alpha-BeO, gold interstitial defect by r2SCAN (remark: this charge state isn't settled) -> minimum Au–Be interatomic distance in charge state -2 2.02 angstrom, minimum Au–Be interatomic distance in charge state -3 2.00 angstrom, minimum Au–Be interatomic distance in charge state -5 2.01 angstrom